Computed values

crystal, symmetry, system, theory, result
27R-silicon carbide, -, +1.5% uniaxial strain along [1-100], DFT-PBEsol, energy relative to the unstrained structure 3.330 meV atom⁻¹; axial stress under uniaxial loading (tensile positive) 6.864 GPa
NaInSnF6, P312, -, DFT (r2SCAN), D_calc 3.789 g/cm^3; average distance from each atom to its closest neighbor 2.102 Å; a-axis length 5.800 Å; average Sn-site bond length (6 nearest neighbors) 1.981 Å
ordered Al0.5In0.5Pt, "Cmcm, orthorhombic", on the lattice of MgPt2In, hybrid DFT (HSE06), calculated bandgap 0.00 eV
ordered Mg0.8Zn0.2Se, "R-3m, rhombohedral", -, AM05, formation enthalpy -1.04 eV atom⁻¹